Computed values

* uncovered (0001) face of cobalt, surface Co atom (bonded to 9 Co, and to I of the adsorbate; level with the adsorbate-free surface's top heavy atom; one of 6 alike) beside reacted SiH2I2 (split into SiH (on Co), H (on Co) and 2 × I (on Co)), surface coverage 1.19 nm⁻²: PBEsol ΔSCF on r2SCAN+rVV10 geometries (remark: its lab check passed, but had no case like this; its calibration, in a metal, may not carry over; other products may be lower; about the mean of a spin-split line) Co 2p3/2 binding energy (referenced to the Fermi level, calibrated to one measured line) 778.18 eV